Calculated properties

ωB97X-D3(BJ) predicts that the transition state of the gas-phase protolysis Pt(CH3)3Cp + CH3C(O)OH → Pt(CH3C(O)O)(CH3)2Cp + CH4 (singlet path) has a distance between the Pt and C atoms of the bond being broken of 2.29 angstrom, a Mayer bond order of the breaking Pt–C bond of 0.47, a distance between the H and O atoms of the bond being broken of 1.26 angstrom, a Mayer bond order of the breaking H–O bond of 0.42, an interatomic distance R(Pt-O) of the incipient bond of 2.18 angstrom and a Pt–O Mayer bond order (forming bond) of 0.36.